As2 Ga2 K1 Si4 Zr8 [Cmmm] was studied in r2SCAN, where its mass per unit volume equals 5.74 g/cm3, its decomposition energy (negative if stable) equals 12 meV per atom, its atomization energy per atom equals 5.45 eV atom⁻¹ and its density of states at the Fermi level equals 0.30 per eV per atom. Within r²SCAN, from the Fermi surface, Ni12 Sc1 Ti3 [Im-3m] is found to have a ⟨ħω_p⟩ of 2.89 eV. Within r2SCAN, Er1 Mg1 Ni1 [P-62m] is found to have a modulus of rigidity (G) of 19 GPa and a Young's modulus of 53 GPa. Within r²SCAN+rVV10, Ca4PrTb3Al4Te16 [P1] is found to have a decomposition energy (negative if stable) of 23 meV per atom. The (10-14) face of Al1 Fe1 La2 O6 [R-3] was studied in r²SCAN+U, where its specific surface energy equals 1.2 J/m^2. Within r2SCAN, the (010) face of Ni1 Ta1 V1 [Cmcm] (remark: on (010), next to Ta and V) is found to have an energy barrier for dissociating gaseous CH₄ on the surface (r²SCAN) of 0.32 eV, a r2SCAN activation energy for dissociation of adsorbed CH₄ of 0.51 eV, a TS energy for CH₄ bond scission calculated with the r2SCAN meta-GGA of 0.32 eV and a DFT-r2SCAN energy of side-by-side CH₄ dissociation products of -1.26 eV. Within r2SCAN, the (010) face of As24 Ga16 Ge3 Hg5 [Pmm2] is found to have a specific surface energy of 0.5 J/m^2. Al6 Cs1 Rh8 Te2 [P4/mmm] was studied in r2SCAN, where its net spin moment equals 0.0 μB per atom. Within r²SCAN+rVV10, Nb1 Ta2 Te2 [I4/mmm] is found to have a volume per atom of 22 Å3/atom. Within r2SCAN, the (211) face of Cd2 Ge1 P4 Sn1 [I-4] is found to have a specific surface energy of 0.8 J/m^2. MgPtO2(OH)2 [P21/c] was studied in HSE06, where its theoretical minimum direct band gap equals 3.01 eV. Within r2SCAN, N2 Rh1 Se2 Zr2 [R-3m] is found to have a maximum atomic magnetic moment μ_max of 0.53 Bohr magnetons, a magnetization of 0.10 T, an unsigned degree of spin polarisation at EF of 80 % and a FM stabilisation energy against the most favourable competing order of 5 meV per magnetic atom. Within r²SCAN with independent particles and r²SCAN's gap, where absorption reaches 1 per μm, chalcopyrite ZnGeP₂ (gap: own, wavelength: 589, thickness: 500) (remark: by direct transitions alone, 0.54 eV above the indirect gap) is found to have a threshold energy hν for an absorption coefficient of 1 per micron of 1.97 eV. Within r2SCAN, C2 Re2 V1 [P6₃/mmc] is found to have a net spin moment of 0.0 μB per atom. The (001) face of B1 C1 La2 [C2/m] was studied in r2SCAN, where its E_vac − EF equals 3.0 eV. Na2 O4 W1 [Fddd] was studied in r2SCAN, where its mass per unit volume equals 4.62 g/cm3, its decomposition energy (negative if stable) equals 46 meV per atom and its atomization energy per atom equals 5.36 eV atom⁻¹. VO(AsO₄)·3H₂O [P-4] was studied in r²SCAN+rVV10, where its net spin moment equals 0.0 μB per atom. Within HSE06, Cs8 Ge1 Hf2 O35 Te1 Ti11 Zr2 [P1] is found to have a theoretical band gap of 3.4 eV. As2 Cs2 Cu1 Ga1 [P4₂/m] was studied in HSE06, where its theoretical minimum direct band gap equals 1.72 eV. Heusler Co₂TiSi was studied in r2SCAN, where its modulus of rigidity (G) equals 117 GPa and its Young's modulus equals 299 GPa. CsAgTe [Cmcm] was studied in HSEsol, where its net spin moment equals 0.0 μB per atom. ScWC2 [Fd-3m] was studied in r2SCAN, where its mass per unit volume equals 9.46 g/cm3, its decomposition energy (negative if stable) equals -18 meV per atom, its atomization energy per atom equals 7.28 eV atom⁻¹ and its density of states at the Fermi level equals 0.26 per eV per atom. half-Heusler ZrIrAs [F-43m] was studied in r2SCAN, where its mass per unit volume equals 10.38 g/cm3, its decomposition energy (negative if stable) equals -47 meV per atom and its atomization energy per atom equals 6.28 eV atom⁻¹. Within r2SCAN, Ir2 Ru6 V1 [Cmcm] is found to have a modulus of rigidity (G) of 197 GPa and a Young's modulus of 493 GPa.